First-principles data

We ran DFT-PBEsol on the La$_5$YAg$_4$(110) surface (P4/mmm) (film thickness 5.3 Å) (remark: doubtful) and found that its density of states within about 0.2 eV of the Fermi energy is 1.547 states/eV per atom.